Calculated properties

An O atom (bonded to 2 Ga and 1 Zn at 1.81 to 1.96 Å) in low-density non-crystalline InGaZnO4 (mass density 5.24 g/cm³) (sample 6, generated by quenching, no defect introduced) was studied in r2SCAN (remark: such values missed their lab check; a learned potential made the glass), where its nuclear quadrupole coupling constant C_Q of ¹⁷O equals 5.49 MHz and its electric field gradient asymmetry parameter equals 0.34.